Computed values

| Crystal | Method | Remark | Activation barrier relative to the adsorbed reactant [eV] |
|---|---|---|---|
| scission of surface-bound CNH into surface-bound NH and a carbon adatom on Ru(0001) | r2SCAN+rVV10//rev-vdW-DF2 | the same calculation in rev-vdW-DF2 missed its lab check | 0.97 |